Calculated properties

Crystal, Space group, Case, Functional, Remark, Result
tetragonal Ag2BeGeS4, No. 82, shear strain of +2.25% between the [110] and [001] directions, PBEsol, -, static εr 10.2
cubic InIrFeTi, No. 216, -, HSE06, -, bulk modulus B0 209 GPa
monoclinic ordered SrZr0.5Ti0.5O3, No. 6, -, SevenNet-0 (machine-learned potential), without LO-TO splitting, highest phonon wavenumber at q = 0 (without LO–TO splitting) 801 1/cm
trigonal Al2BaH2, No. 164, -, PBEsol+D3(BJ), -, calculated energy band gap 0.00 eV
Sc2SiSe, C2/m, -, r2SCAN, -, a-axis length 6.664 Å; lattice constant b 3.845 Å; unit cell dimension c 6.815 Å; crystallographic density Dx 3.962 g/cm^3; average nearest-neighbor distance 2.718 Å; average bond length from Si to its 6 closest atoms 2.692 Å
tetragonal MnFeLaSi2, No. 119, -, r2SCAN, doubtful, lowest ω_opt(Γ) (< 0 if imaginary) 143.7 1/cm
rhombohedral AlZnAsS, No. 160, -, r2SCAN, -, electron effective mass m* 0.20 m_e
tetragonal GaCa2Sr, No. 99, -, PBEsol, -, lowest ω_opt(Γ) (< 0 if imaginary) 81.90 1/cm; basal-plane ρe-ph at 300 K 34.21 μΩ cm; phonon resistivity ρph parallel to c at T = 300 K 34.76 μΩ cm; λe-ph 0.354; average distance an electron travels between collisions at 300 K 7.160 nm
CaLa2TiO6, R3, -, MACE-MPA-0+D3(BJ) (machine-learned potential), -, ΔHf -3.52 eV per atom
tetragonal Mg2SiS4, No. 121, -, LDA, -, "calculated direct gap Eg,dir 3.751 eV"
trigonal PtKO6I, No. 149, under biaxial strain of +0.75% in the (11-20) plane, r2SCAN, -, volume 15.7 A^3/atom
TaCuNi, P63/mmc, -, HISS, -, lowest ω_opt(Γ) (< 0 if imaginary) -66.60 1/cm